Calculated properties

crystal & method & remark & formation energy [eV/atom] \\
\hline
Sb23Se77 glass & r2SCAN+D3 & a learned potential made the glass; the network and its density may be an artifact of the potential & -0.059 \\